Calculated properties

With r²SCAN on r²SCAN+rVV10 geometries, we obtain for a C atom (bonded to H, O and 2 C; one of 4 alike) of intact adsorbed Ti(OiPr)4 on bare Ru(0001) (coverage 0.63 per nm²) a net Bader charge of the carbon atom in the ground state of 0.50 e, a net Bader charge of the core-ionized carbon atom, core-hole charge included of -0.57 e and a core-hole-induced increase in the adsorbate's Bader electron count (overestimates CT) of 0.56.
Calculations on the etch step (*Ge)GeH3 → *GeH + GeH2(g) (GeH2 leaving) on H/Ge(111) at a coverage of one H on every top-layer Ge atom (simulation box with 1.25 nm² in-plane area) with HSE06-D3(BJ)//r²SCAN+rVV10 with a ωB97M-V cluster correction (remark: r2SCAN+rVV10 missed its lab check on desorption) yield a ΔE_rxn (to separated products) of 2.24 eV.
With r²SCAN on HSE06 geometries, we obtain for a F–F defect pair (F_O–F_O) in HZO in Pc, #7 (polar orthorhombic phase, Hf and Zr in alternate (001) planes, charge +1, spin 1/2, on the O site with 1 Hf and 2 Zr at a mean 2.11 Å and the O site with 2 Hf and 1 Zr at a mean 2.11 Å, about C1 symmetry, nucleus: Hf with 7 O at 2.06 to 2.32 Å, 3.27 Å from the atom with the most spin) (remark: this charge is never the stable one) a Voronoi spin population of the atom of 0.066 electrons.
Calculations on an F atom (bonded to Si; accepting an H bond from O) of intact adsorbed SiF4 on hydroxylated monoclinic ZrO₂ (1̄11) facet with 4.5 μ-OH groups per nm² (adsorption density 0.75 nm⁻²) with HSE06 ΔSCF on r²SCAN+rVV10 geometries (remark: its lab check passed, but had no case like this; a bond of the surface opens) yield a F 1s core-level binding energy (CLBE, from the surface's pre-adsorption vacuum level, aligned to one measured peak) of 689.97 eV.
With r²SCAN with semicore states, we obtain for the 48 Ga atoms in amorphous gallium-zinc oxide (2:1 Ga:Zn) (defect-free, melt-quenched sample 4) (remark: such values missed their lab check; a learned potential made the glass) an overall mean magnitude of the ⁷¹Ga NMR quadrupolar coupling C_Q of 18.2 MHz, a magnitude of the ⁷¹Ga quadrupole coupling constant C_Q averaged over the 39 atoms with 4 O nearest neighbors of 19.2 MHz and a magnitude of the ⁷¹Ga quadrupole coupling constant C_Q averaged over the 9 atoms with 5 O nearest neighbors of 13.9 MHz.
With DD-PBE0 on HSE06 geometries, we obtain for a vacancy–Zr defect pair (v_N–Zr_Al) in wurtzite aluminum nitride (charge -1, spin 1/2, about Cs symmetry, nucleus: Al with 4 N at 1.87 to 1.90 Å, 5.3 Å from the atom with the most spin, mean of 2 alike) (remark: the sign means little, as η is near 1) a ²⁷Al quadrupolar coupling constant of 2.13 MHz.
Calculations on the reaction OH* + N2H4 → NHNH2* + H2O (surface group's replacement) on hydroxylated monoclinic HfO2(-111), with 2.3 terminal OH and 2.3 bridging OH per nm² (1.31 nm² cell) with r²SCAN+rVV10 (remark: not checked against measurements; the barrier may be largely the molecule's release from another site) yield an Ea (from the adsorbed state) of 0.86 eV, an ETS relative to the separated reactants of -0.92 eV, an activation barrier for the reverse reaction, starting from the adsorbed products of 0.06 eV and an overall barrier Eb (biggest climb from any state to a downstream state, up to and including desorption) of 1.55 eV.
With optB86b-vdW, we obtain for a bilayer of GaSe-type GaInTe2 (Te-Ga-In-Te from the bottom) sliding from AbbA BccB to AbbA CaaC stacking (bottom-up stacking notation, uppercase anions) (remark: not checked against measurements) a cell parameter a (kept at the isolated-layer value) of 4.192 Å, a change in the electrostatic potential step (top vacuum minus bottom vacuum) of 92.9 mV and a switchable P_2D (half the absolute change in vertical dipole per area) of 0.411 pC/m.